{"formula": "β-zinc tetraborate", "xc": "DFT (r2SCAN)", "volume [Å³/atom]": 7.5}
{"formula": "Sc5Pt2Sb", "sg": "I4/mcm", "xc": "DFT (r2SCAN)", "volume [Å³/atom]": 21.1}